Simulation summary

crystal	system	theory	remark	distance from Hf to its nearest bonded O neighbour [Å]	distance from Hf to its farthest bonded O neighbor [Å]	Hf–O bond length to the adsorbate [Å]
OH-terminated m-HfO2(-111) (terminal OH: 2.3 nm⁻², bridging OH: 2.3 nm⁻²)	surface Hf atom (bonded to 6 O, and to O of the adsorbate; 1.8 Å below the adsorbate-free surface's top heavy atom; one of 2 alike) beside reacted tBuCOOH (split into C5H9O2 (on Hf) and H (on O)), coverage 0.76 per nm²	r2SCAN+rVV10	other products may be lower	2.07	2.26	2.20